Computed values

[r²SCAN+rVV10] Fm-3m Au(100) on Pnma SrH2(011), fit 3: shortest interatomic distance across the interface = 1.70 angstrom, interface dipole (ID) = 2.23 eV